When PtZnAg2 in P-6m2 (on the lattice of PtAuAg2) is calculated with DFT (PBEsol), the (ρλ)_c is 16.22 10⁻¹⁶ Ω m².